First-principles data

hexagonal WC in P-6m2, #187, Be diffusion via vacancies, W-site substitutional–vacancy pair, vacancy also on the W site | r2SCAN meta-GGA | Bader charge of Be (at the transition state): 1.65 e | magnetic moment of Be (at the transition state): 0 μB | relaxation volume (at the transition state): -1.4 Å³ | shortest Be-C distance (at the transition state): 1.93 Å